Simulation summary

HfMoGe in Pnma
functional: DFT (r2SCAN)
unscreened free-carrier plasma energy ħω_p: 3.08 eV
lowest of the three principal unscreened plasma energies: 2.76 eV
lowest plasmon energy ħω_pl: 20.41 eV
solar energy absorption of an opaque layer: 46 %
VLT (10 nm film): 20 %
width of the photon-energy range with hyperbolic dispersion: 0.00 eV

Ti4CrCo3 in P4/mmm
functional: DFT (r2SCAN)
magnetisation μ_0M: 0.11 T
Fermi-level spin polarization: 63 %